Simulation summary

formula, symmetry, system, functional, remark, result, measured
trigonal In2Au2Sn, #164, -, revTPSS, doubtful: it includes the strain energy of another functional's geometry, ΔE_f -0.1 eV/atom, -
monoclinic Zn3SbI3, #6, -, DFT-r2SCAN, without LO-TO splitting, highest optical phonon frequency at Γ 244 cm-1, -
monoclinic AlPt2Si2, #12, -, HSE12, -, average DOS within approximately ±0.2 eV of the Fermi level 0.195 states/eV per atom, -
orthorhombic Ca2AgAu5Ga4, #71, -, DFT-HSE06, -, computed E_gap 0.0 eV, -
1T-PdSe2, -, uniaxially strained by +1% along [0001], DFT-r2SCAN, -, a 3.753 Å; lattice constant c 5.080 Å; crystallographic density D_x 7.085 g/cm^3; average nearest-neighbor distance 2.526 Å; minimum distance from Pd to its nearest neighbors 2.526 Å; first-shell Pd bond distance (max.) 2.526 Å, "unstrained PdSe2 (distorted pyrite-type orthorhombic, Pbca): density = 6.77 g/cm³"
TaPd2, Cmcm, +0.8% biaxial strain in the (001) plane, DFT-HSE06, doubtful, computed E_gap 0.0 eV, -
tetragonal Co2HfSi2, #139, sheared by +3.6% between the [100] and [001] axes, DFT-HSE06, without LO-TO splitting, highest optical phonon frequency at Γ 534 cm-1, -
triclinic Hg2ZnCd3Se6, #1, -, Stillinger-Weber (force field), -, volume per atom 27 A^3/atom, -
cubic TiAg2In, #225, -, DFT-HSE06, -, average DOS within approximately ±0.2 eV of the Fermi level 0.462 states/eV per atom; average Fermi velocity 4.775 10⁵ m/s, -
NbVPd2, P4/mmm, -, DFT-HSE06, -, computed E_gap 0.0 eV, -
rhombohedral ScGeSbS4, #160, -, r²SCAN+rVV10, without LO-TO splitting, highest optical phonon frequency at Γ 346 cm-1, -
tetragonal HfAu4, #87, uniaxially strained by +1% along [001], HISS, without LO-TO splitting, highest optical phonon frequency at Γ 142 cm-1, -